Task: estimate the HSE06 result for tetragonal Zn<sub>3</sub>TeS<sub>2</sub> (I-4m2).
Answer: calculated E<sub>g</sub> 2.1 eV

Q: What does HSE06 give for La5Al3Ti3O18 (P-1)?
A: The calculated minimum direct energy gap is 4.32 eV, the volumetric mass density is 5.94 g/cc and the energy above the convex hull of competing phases is 38 meV per atom.